| formula | symmetry | case | functional | remark | result |
|---|---|---|---|---|---|
| amorphous In-Ga-O with In:Ga = 1:5 | - | O atom (bonded to 3 Ga; 3.45 Å from the defect) at an O vacancy holding one H (charge -1; as H on metal; the missing O was bonded to 3 Ga; nearest metals Ga at 1.7 Å, Ga at 1.8 Å, Ga at 2.2 Å, In at 3.2 Å and Ga at 3.4 Å) | DFT-r2SCAN | not checked against measurements; a learned potential made the glass; metals trap two of the electrons, and in HSE06 such forms are almost never as stable as charge +1; without the cell's charged background, about 0.2 eV higher per unit of positive charge; with the core hole its sign may differ | O 1s XPS binding energy shift (initial-state approximation) referenced to the mean of all O sites in the defect-free film 0.39 eV; initial-state oxygen 1s core-electron binding energy minus that of the same atom without the defect -0.03 eV |
| one adsorbed Mg atom on an Os(0001) substrate | - | - | DFT-PBEsol | the same calculation in r2SCAN+rVV10 missed its lab check on barriers | minimum activation energy for surface diffusion by hopping 0.093 eV |
| the reaction Ni(CH2CHCH2)(Cp)* → Ni(cyclo[CCHCHCHCH])(CH2CHCH2)* + H* on Al/Ni-terminated NiAl(110) precovered with 2.1 CH3CH(CH2)CH3 per nm² | - | 0.94 nm² cell | harmonic transition-state theory on optB88-vdW//rev-vdW-DF2 | the same calculation in rev-vdW-DF2 missed its lab check on clean surfaces' barriers; may be too fast, as any rise to the separated fragments isn't counted | base-10 logarithm of the forward reaction rate constant in s⁻¹ at 200 °C 2.2; base-10 logarithm of the forward reaction rate constant in s⁻¹ at 300 °C 4.0; base-10 logarithm of the forward reaction rate constant in s⁻¹ at 400 °C 5.3; log10 of the reactive sticking probability at 300 °C, assuming no blocking by the layer -5.7 |
| diffusion of the Ni vacancy along the coincidence interface of NiAl(110) with N-terminated wurtzite AlN(000-1) | - | matched at 8:11 surface cells, rotated by 12.4°, AlN strained by 3.7% and -2.7% | DFT-PBEsol | the same calculation in r2SCAN missed its lab check; an idealized interface | energy barrier to migration along [001] 2.31 eV; energy barrier to migration along [1-10] 2.29 eV; minimum migration barrier over directions, relative to the bulk value -0.35 eV; migration barrier in the easiest direction minus the bulk's, plus the segregation energy -1.39 eV |
| S_Ti in Ti5Si3(0001) (Si/Ti-terminated, site depth 3.8 Å) | - | - | BEEF-vdW on rescaled rev-vdW-DF2 geometries | the same calculation in rev-vdW-DF2 missed its lab check on pure metals | substitution energy of S for Ti (S referenced to gas-phase H2S minus H2, Ti to solid Ti) 2.64 eV |
| interstitial H near the a-La2O3/a-SiO2 interface | - | 1.6 Å into the amorphous La2O3 from interface 2, bonded to 1 La + 1 O at charge +1, bonded to 3 La at charge -1, Fermi level at the VBM of amorphous La2O3, against H2 molecules | DFT-HSE06 | one site in one model; the H stays a proton, with its electrons on the stack's own atoms; not checked against measurements | defect formation energy E_f for q = 0 0.79 eV |
| monoclinic zirconium oxide | P21/c, No. 14 | Si–Nb complex (Si_{Zr}–Nb_{Zr}), charge -1, spin 1, about C1 symmetry, nucleus: O with 3 Zr at 2.15 to 2.22 Å and 1 Nb at 2.30 Å, 2.3 Å from the atom with the most spin | DFT-HSE06 | - | p-projected spin magnetization within the atom's PAW sphere 0.003 electrons |
| clean Ru(0001) surface | - | band of the skeletal bend at N bonded to two C and two Ru (mixed with the rock of CH3 bonded to N; skeletal bend at N bonded to two C, Ru and Ti; the higher in wavenumber of 2 such; 2 modes per cell) at the reacting site after the step Ti(NMe2)4 → Ti(NMe2)3* + NMe2*, 1.0 nm² cell | DFT-PBEsol | not checked against measurements; the product may have lower forms | IR band intensity per simulation cell (electric field along the surface normal) 2.1 km/mol |
| the aqueous cleavage of the Si-O bond of SiH(SiH3)2-OH (a cluster model of silicon) by OH⁻ | - | 3 further explicit waters, etchant at 1 mol/L, associative path | ωB97M-V/C-PCM//B3LYP-D4 | this method missed its lab check | Gibbs free energy of the reactant complex relative to the separated reactants at 25 °C -18.0 kJ mol⁻¹; Gibbs free energy change at 25 °C from the separated reactants to transition state 1 (Si-O bond-forming step) 31.3 kJ mol⁻¹; relative Gibbs energy of the intermediate adduct (25 °C, separated reactants taken as zero) 7.2 kJ mol⁻¹; ΔG‡ of the second TS (Si–O scission with H transfer, 25 °C) measured from the separated reactants 32.3 kJ mol⁻¹; ΔG of the product complex vs. separated reactants (25 °C) -18.0 kJ mol⁻¹ |
| polar orthorhombic hafnium dioxide | Pca21, No. 29 | La incorporated on the Hf sublattice (La_{Hf}), charge +2, spin 3/2, about C1 symmetry | DFT-HSE06 | a lower, rearranged state exists; the ground state is unsure; the defect's images may have set the spin's place; the electron may be partly the host's own | combined contribution of all hafnium atoms to the net spin magnetisation -0.10 electrons; combined contribution of all lanthanum atoms to the net spin magnetisation 0.04 electrons; combined contribution of all oxygen atoms to the net spin magnetisation 3.05 electrons |
| clean β-Mo2N (001) surface | - | ordered monolayer of the carboxylic acid C13H26O2 (R-COOH → RCOO* + ½ H2, R = dodecyl) | BEEF-vdW on rev-vdW-DF2 geometries | not checked against measurements; r2SCAN+rVV10's magnetism here may be an artefact; the uncoated surface has a lower, rebuilt form; a small difference, which magnifies errors | grafting energy per additional molecule between grafting densities of 3.69 and 5.54 nm⁻² (negative = favourable) -2.3 eV |
| Be-substituted InSb (F-43m, 3.12% Be occupancy on the In site, 4.5×10²⁰ cm⁻³) | - | periodic array of neutral dopants, at the undoped r2SCAN+rVV10 lattice, no spin-orbit coupling | TASK on r²SCAN geometries | not checked against measurements | depth of EF below the valence-band edge for rigid undoped-host bands with the same hole count 0.210 eV; density of states at the Fermi energy for a rigid-band model of the pristine host with equal hole density 3.4e+21 per eV per cm³ |